1. GeIO6Rb (space group P312, #149): DFT-r2SCAN mean net atomic charge of Rb from Bader analysis 0.91 e, mean net atomic charge of Ge from Bader analysis 2.53 e, mean net atomic charge of I from Bader analysis 3.60 e, mean net atomic charge of O from Bader analysis -1.17 e
2. La2OScY (space group P4/mmm, #123): r2SCAN+rVV10 mean net atomic charge of La from Bader analysis 0.50 e, mean net atomic charge of Y from Bader analysis 0.73 e, mean net atomic charge of Sc from Bader analysis -0.22 e, mean net atomic charge of O from Bader analysis -1.50 e
3. AuN5O14 (space group P21/c, #14): r2SCAN+rVV10 mean net atomic charge of Au from Bader analysis 1.32 e, mean net atomic charge of N from Bader analysis 0.92 e, mean net atomic charge of O from Bader analysis -0.42 e
4. Br2Cl4HfSe4 (space group P-1, #2): r2SCAN+rVV10 mean net atomic charge of Hf from Bader analysis 2.44 e, mean net atomic charge of Se from Bader analysis 0.31 e, mean net atomic charge of Br from Bader analysis -0.55 e, mean net atomic charge of Cl from Bader analysis -0.65 e